DFT results

With GGA-PBEsol, we obtain for AgCuNi (space group Cmcm) an average volume per atom of 12.8 Å³ per atom. With GGA-PBE, we obtain for a (100)-oriented surface of CdAl2 (space group I4/mmm) (10.6 Å film) a γ_surf of 0.64 J/m2. With GGA-PBE, we obtain for a (100)-oriented surface of SnCu3 (space group Pmmn) (4.3 Å film) a density of states N(E) averaged over approximately E_F ± 0.2 eV of 0.539 states/eV per atom. With r2SCAN meta-GGA, we obtain for the (100) surface of La2Sb (space group I4/mmm) (9.3 Å film) (remark: doubtful: it includes the strain energy of another functional's geometry) a γ_surf of 0.84 J/m2.